{"compound": "V_O defect in the interface region of SiO2 on Si(110)", "system": "5.0 Å into the amorphous SiO2 from interface 1, total charge 0, reaction: Si-Si + a free H atom → Si• + H-Si, or a bridge of H", "method": "LC-ωPBE", "remark": "one path at one site in one model; not checked against measurements", "reactant-state energy relative to the neutral site and a H atom in vacuum [eV]": 0.11, "TS energy vs. the neutral site alone plus a free H atom [eV]": 1.61, "ΔEFS vs. the neutral site and an isolated H atom [eV]": -1.50}